Computed values

Q: What does rev-vdW-DF2 give for Al(CH3CH(CH2)CH3)2F adsorbed on Al/Rh-terminated RhAl(110) (remark: this method missed its lab check on binding energies)?
A: The adsorption Gibbs free energy ΔG_ads(T, p) at T = 200 °C and p = 10 Pa, harmonic approximation is -0.65 eV, the adsorption Gibbs free energy ΔG_ads(T, p) at T = 300 °C and p = 10 Pa, harmonic approximation is -0.34 eV and the adsorption Gibbs free energy ΔG_ads(T, p) at T = 400 °C and p = 10 Pa, harmonic approximation is -0.03 eV.

Q: What does r²SCAN on r²SCAN+rVV10 geometries give for the adsorbed product of the step RuCp2 → Ru(C5H5)* + C5H5* on Ir(111)-(2×2) with 0.25 ML of O in fcc sites (coverage 0.98 per nm²) (remark: the product may have lower forms)?
A: The work function after adsorption is 4.04 eV.